Computed values

DD-PBE0 on HSE06 geometries gives Ge on Al's site next to N on O's site in alpha-Al2O3 (R-3c) (charge -1, spin 1/2, about C1 symmetry, nucleus: O with 3 Al at 1.82 to 1.95 Å and 1 Ge at 2.21 Å, 2.21 Å from the atom with the most spin) (remark: this charge is never the stable one) an isotropic ¹⁷O hyperfine coupling a of -56.4 MHz, an axial ¹⁷O hyperfine coupling b (A∥ = a + 2b) of -8.95 MHz, a quadrupole coupling eQVzz/h of ¹⁷O of 2.38 MHz and a net spin on the atom (in its Voronoi cell) of 0.058 electrons.
DD-PBE0 on HSE06 geometries gives the Si–Al complex (Si_{Hf}–Al_{Zr}) in ordered Hf₀.₅Zr₀.₅O₂ (Pc, no. 7) (polar orthorhombic phase, Hf and Zr in alternate (001) planes, charge 0, spin 1/2, about C1 symmetry, nucleus: O with 2 Hf at 2.00 to 2.21 Å and 1 Zr at 2.14 Å, 2.87 Å from the atom with the most spin) (remark: a lower, rearranged state exists) an isotropic ¹⁷O hyperfine coupling a of -4.52 MHz, an axial ¹⁷O hyperfine coupling b (A∥ = a + 2b) of -4.26 MHz, a quadrupole coupling eQVzz/h of ¹⁷O of 1.62 MHz and a net spin on the atom (in its Voronoi cell) of 0.023 electrons.
HSE06 hybrid DFT predicts that the Y–Si complex (Y_{Hf}–Si_{Hf}) in hafnium orthosilicate (I4₁/amd, no. 141) (charge 0, spin 1/2, about Cs symmetry, nucleus: O with 1 Si at 1.61 Å and 2 Hf at 2.12 to 2.27 Å, 2.7 Å from the atom with the most spin, mean of 2 alike) (remark: a lower, rearranged state exists) has an isotropic ¹⁷O hyperfine coupling a of -1.41 MHz, an axial ¹⁷O hyperfine coupling b (A∥ = a + 2b) of -5.17 MHz, a net spin on the atom (in its Voronoi cell) of 0.026 electrons and a net p spin on the atom (in its PAW sphere) of 0.024 electrons.
r2SCAN on HSE06 geometries predicts that the Ta–Sn complex (Ta_{Hf}–Sn_{Hf}) in monoclinic hafnia (P2₁/c, no. 14) (charge 0, spin 1/2, about C1 symmetry, nucleus: O with 2 Hf at 2.03 to 2.10 Å and 1 Sn at 2.05 Å, 2.05 Å from the atom with the most spin) (remark: this charge is never the stable one; in a test radical the isotropic part was over 25% off the all-electron value) has an isotropic ¹⁷O hyperfine coupling a of -58.7 MHz and an axial ¹⁷O hyperfine coupling b (A∥ = a + 2b) of -8.56 MHz.
DD-PBE0 on HSE06 geometries predicts that the Si–Li complex (Si_{Ga}–Li_{Ga}) in β-gallium(III) oxide (charge +1, spin 1, on the Ga site with 4 O at a mean 1.84 Å and the Ga site with 4 O at a mean 1.84 Å, about C1 symmetry, nucleus: O with 3 Ga at 1.85 to 2.00 Å, 4.93 Å from the atom with the most spin) has an isotropic ¹⁷O hyperfine coupling a of -16.2 MHz, an axial ¹⁷O hyperfine coupling b (A∥ = a + 2b) of -10.7 MHz, a quadrupole coupling eQVzz/h of ¹⁷O of 3.62 MHz and a net spin on the atom (in its Voronoi cell) of 0.120 electrons.
r2SCAN on HSE06 geometries gives a Pt dopant on a Ge site in tetragonal germania (charge +1, spin 1/2, about D2h symmetry, nucleus: O with 1 Pt at 1.91 Å and 2 Ge at 1.92 Å, 1.91 Å from the atom with the most spin, mean of 2 alike) (remark: in a test radical the isotropic part was over 25% off the all-electron value) an isotropic ¹⁷O hyperfine coupling a of -17.1 MHz and an axial ¹⁷O hyperfine coupling b (A∥ = a + 2b) of -22.2 MHz.
PBEsol on HSE06 geometries gives the F–Cl complex (Fᵢ–Cl_{O}) in baddeleyite (zirconium dioxide) (charge +1, spin 1/2, on the O site with 3 Zr at a mean 2.09 Å, about C1 symmetry, nucleus: O with 4 Zr at 2.17 to 2.26 Å, 2.66 Å from the atom with the most spin) (remark: this charge is never the stable one) an isotropic ¹⁷O hyperfine coupling a of -6.90 MHz, an axial ¹⁷O hyperfine coupling b (A∥ = a + 2b) of -4.73 MHz, a quadrupole coupling eQVzz/h of ¹⁷O of -0.80 MHz and a net spin on the atom (in its Voronoi cell) of 0.029 electrons.
r2SCAN on HSE06 geometries gives S on O's site next to a vacancy of Si in alpha-quartz SiO2 (P3221) (charge +1, spin 1/2, about C1 symmetry, nucleus: O with 1 S at 1.57 Å and 1 Si at 1.66 Å, 1.57 Å from the atom with the most spin) (remark: this charge is never the stable one; in a test radical the isotropic part was over 25% off the all-electron value) an isotropic ¹⁷O hyperfine coupling a of -5.16 MHz and an axial ¹⁷O hyperfine coupling b (A∥ = a + 2b) of -11.6 MHz.
PBEsol on HSE06 geometries gives an Os dopant on a Zn site in wurtzite zinc(II) oxide (P6₃mc, no. 186) (charge +3, spin 1/2, about Cs symmetry, nucleus: O with 1 Os at 2.02 Å and 3 Zn at 2.06 to 2.08 Å, 2.02 Å from the atom with the most spin) an isotropic ¹⁷O hyperfine coupling a of -2.37 MHz, an axial ¹⁷O hyperfine coupling b (A∥ = a + 2b) of -9.51 MHz, a quadrupole coupling eQVzz/h of ¹⁷O of -3.32 MHz and a net spin on the atom (in its Voronoi cell) of 0.063 electrons.
HSE06 hybrid DFT predicts that a Ti dopant on an Y site in C-type yttria (charge +2, spin 1/2, on the Y site with 6 O at a mean 2.28 Å, about C1 symmetry, nucleus: O with 1 Ti at 1.90 Å and 3 Y at 2.40 to 2.54 Å, 2.83 Å from the atom with the most spin) has an isotropic ¹⁷O hyperfine coupling a of -7.77 MHz, an axial ¹⁷O hyperfine coupling b (A∥ = a + 2b) of -8.59 MHz, a quadrupole coupling eQVzz/h of ¹⁷O of -1.60 MHz, a field-gradient asymmetry η of 0.71, a net spin on the atom (in its Voronoi cell) of 0.049 electrons and a net s spin on the atom (in its PAW sphere) of 0.001 electrons.
HSE06 hybrid DFT predicts that Tc on Mg's site in MgO (Fm-3m) (charge +1, spin 1, about D4h symmetry, nucleus: O with 1 Tc at 2.12 Å and 5 Mg at 2.12 Å, 2.12 Å from the atom with the most spin, mean of 4 alike) has an isotropic ¹⁷O hyperfine coupling a of -0.21 MHz, an axial ¹⁷O hyperfine coupling b (A∥ = a + 2b) of -3.16 MHz, a quadrupole coupling eQVzz/h of ¹⁷O of -2.87 MHz, a field-gradient asymmetry η of 0.51, a net spin on the atom (in its Voronoi cell) of 0.033 electrons and a net p spin on the atom (in its PAW sphere) of 0.014 electrons.